(101) surface of α-cristobalite SiO2 with 4.9 Q³ silanols/nm², band of the rock of CH3 bonded to Si (the highest in wavenumber of 3 such; 3 modes per cell) at the reacting site before the step O-SiMe3* + SiCl4 → O-SiCl3* + SiMe3Cl (earlier: SiMe3(NMe2) binds at O-H and loses NMe2 as HNMe2), 1.6 nm² supercell by DFT-PBEsol (remark: not checked against measurements; rough, from few k-points) -> infrared intensity (per cell, summed over both in-plane directions) 370 km/mol
β-Si3N4(0001) with 6.0 NH2 and 6.0 NH per nm², band of the bend of CH bonded to two C (mixed with the C-C stretch of CH bonded to two C; the 2nd highest in wavenumber of 9 such; one mode per cell) at the reacting site after the step N-H* + SiPh(OMe)3 → N-SiPh(OMe)2* + MeOH, 1.5 nm² cell by DFT-PBEsol (remark: not checked against measurements; the product may have lower forms; rough, from few k-points) -> infrared intensity (per cell, summed over both in-plane directions) 8.2 km/mol
bare Ru(0001) surface, band of the W-F stretch of F bonded to W (one mode per cell) at the reacting site before the step WF5* → WF4* + F* (earlier: WF6 dissociates at its bond to F), 1.0 nm² supercell by r2SCAN+rVV10 (remark: not checked against measurements) -> infrared intensity (per cell, field normal to the surface) 54 km/mol
Si(001)-(2×1) surface terminated with hydrogen except at the reaction site, band of the antisymmetric Ge-H stretch of GeH3 bonded to Si (mixed with the antisymmetric Ge-H stretch of GeH3 bonded to Ge; 2 modes per cell) at the reacting site after the step Ge2H6(g) → GeH3* + GeH3* (at neighbouring atoms of two dimers in one row (bare Si and bare Ge)), 2.4 nm² supercell by rev-vdW-DF2 (remark: not checked against measurements; the product may have lower forms) -> infrared intensity (per cell, field normal to the surface) 0.3 km/mol
hydroxylated monoclinic HfO2(001), with 7.6 bridging OH per nm², band of the Hf-Cl stretch of Cl bonded to Hf (the lower in wavenumber of 2 such; one mode per cell) at the reacting site before the step O-H* + O-HfCl3* → (O)2HfCl2* + HCl (earlier: HfCl4 binds at O-H and loses Cl as HCl; one surface proton had also moved), 1.1 nm² cell by rev-vdW-DF2 (remark: not checked against measurements; less sure, as it couples to atoms that were held) -> infrared intensity (per cell, field normal to the surface) 11 km/mol
surface-hydroxylated α-Al2O3(0001) with bridge-bonded OH at an areal density of 15.3 nm⁻², band of the antisymmetric Ru-C stretch of C bonded to O and Ru (mixed with the skeletal bend at Ru bonded to six C and O; rock of CH3 bonded to C; the lower in wavenumber of 2 such; one mode per cell) at the reacting site after the step Ru(dmbd)(CO)3 → Ru(dmbd)(CO)2* + CO (dmbd = 2,3-dimethylbutadiene), 1.4 nm² supercell by rev-vdW-DF2 (remark: not checked against measurements; the product may have lower forms) -> infrared intensity (per cell, field normal to the surface) 0.1 km/mol
bare Al(111) surface, band of the rock of CH3 bonded to N (the 3rd highest in wavenumber of 3 such; one mode per cell) at the reacting site before the step SiMe3* → SiMe2* + Me* (earlier: SiMe3(NMe2) dissociates at its bond to NMe2), 1.1 nm² supercell by DFT-PBEsol (remark: not checked against measurements) -> infrared intensity (per cell, field normal to the surface) 0.0 km/mol
Si0.5Ge0.5(100), dimers OH-terminated on Si and H-terminated on Ge, alternating sides along the row, band of the Si-O stretch of OH bonded to Si (mixed with the bend of OH bonded to Si; motion of the slab's own bonds; the higher in wavenumber of 2 such; 2 modes per cell) at the reacting site before the step O-H* + MoO2Cl2 → O-MoO2Cl* + HCl, 1.2 nm² supercell by DFT-PBEsol (remark: not checked against measurements; one random arrangement of the alloy) -> infrared intensity (per cell, field normal to the surface) 1.5 km/mol
hydroxylated hexagonal La2O3(0001), with 10.0 OH per nm², band of the bend of OH bonded to three La (mixed with the bend of OH bonded to Hf and two La; the 2nd highest in wavenumber of 4 such; 2 modes per cell) at the reacting site before the step O-H* + O-HfCl3* → (O)2HfCl2* + HCl (earlier: HfCl4 binds at O-H and loses Cl as HCl), 1.2 nm² cell by DFT-PBEsol (remark: not checked against measurements; one of several forms of this termination) -> infrared intensity (per cell, field normal to the surface) 6.1 km/mol
bare Ir(111) surface, band of the skeletal bend at N bonded to two C and two Ir (mixed with the rock of CH3 bonded to N; the highest in wavenumber of 3 such; one mode per cell) at the reacting site after the step Hf(NMe2)4 → Hf(NMe2)3* + NMe2*, 1.0 nm² supercell by DFT-PBEsol (remark: not checked against measurements; the product may have lower forms) -> infrared intensity (per cell, field normal to the surface) 0.0 km/mol
(110) face of GaAs whose topmost Ga atoms each carry one OH and whose topmost As atoms each carry one H, band of the O-H stretch of OH bonded to Ga (the lower in wavenumber of 2 such; one mode per cell) at the reacting site after the step O-H* + SiMe3(NMe2) → O-SiMe3* + HNMe2, 1.4 nm² supercell by DFT-PBEsol (remark: not checked against measurements; the product may have lower forms; rough, from few k-points) -> infrared intensity (per cell, summed over both in-plane directions) 500 km/mol
OH/H-terminated Ge(100)-(2×1) (one of each per dimer, all OH on the same side of the dimer row), band of the skeletal bend at Mo bonded to Cl and three O (mixed with the skeletal bend at Ge bonded to three Ge and O; the lower in wavenumber of 2 such; one mode per cell) at the reacting site after the step O-H* + MoO2Cl2 → O-MoO2Cl* + HCl, 1.3 nm² supercell by DFT-PBEsol (remark: not checked against measurements; the product may have lower forms) -> infrared intensity (per cell, field normal to the surface) 0.5 km/mol